HSE run on V_O + H near the interface of a-HfO2 on a-InGaZnO4, 1.0 Å into the amorphous InGaZnO4 from interface 1 (remark: one site in one model; one charge is only metastable; the passivant doesn't stay bonded at the defect; includes a wider rearrangement of the stack; its depth differs with its charge; this method missed its lab check) finished: ε(+1/0) − E_VBM, a-InGaZnO4 = 4.53 eV, ε(+1/-1) − E_VBM, a-InGaZnO4 = 3.76 eV